crystal; space group; method; calculated minimum direct band gap (G0W0+SOC) [eV]; calculated difference between the direct and fundamental band gaps (G0W0+SOC) [eV]
CaHg3Cd3O6(OH)Cl; C2/m, No. 12; G₀W₀@r2SCAN (with r2SCAN's spin-orbit coupling added); 2.67; 0.04
Y2SiO4Te; Pbcm; G₀W₀@r2SCAN (with r2SCAN's spin-orbit coupling added); 3.42; 0.02
Ba2PbTiO6 (barium lead titanium oxide); Fm-3m, No. 225; G₀W₀@r2SCAN (with r2SCAN's spin-orbit coupling added); 3.27; 0.06
ScInO3 (scandium indium oxide); R3c, No. 161; G₀W₀@r2SCAN (with r2SCAN's spin-orbit coupling added); 4.80; 0.00